Calculated properties

Within r²SCAN, the (110) surface of YPd2 (Imma) is found to have an electron work function of 3.58 eV.
Within GGA-PBEsol, CuV4S8 (F-43m) is found to have a D_calc of 4.17 g/cm³ and a Fermi-level density of states of 0.84 per eV per atom.
Cs₂H₆InNa (Fm3̄m) was studied in AFQMC on cohesion (with the RPA's size correction), where its E_coh (AFQMC) equals 2.12 eV per atom and its correlation fraction of the cohesive energy (E_coh^corr/E_coh) equals 34 %.
Within r²SCAN, MnRe₃Ru (C2/m) is found to have an energy relative to the most stable decomposition products of 60 meV atom⁻¹ and a Fermi-level density of states of 0.81 per eV per atom.